| Crystal | Case | Method | Al-P WBO (bond to leaving group) | Partial charge on the central Al from IAO population analysis [e] | Leaving P atom charge (IAO) [e] |
|---|---|---|---|---|---|
| transition state 1 in the aqueous-phase Al–P scission of the AlP model cluster AlCl2(H2O)-PH2 by HBr | 3 further explicit waters, etchant at 1 mol/L, its parts already together, a path on which the metal first binds the new group; at this point: H transfer | ωB97M-V/SMD//B3LYP-D4 | 0.73 | 1.07 | -0.08 |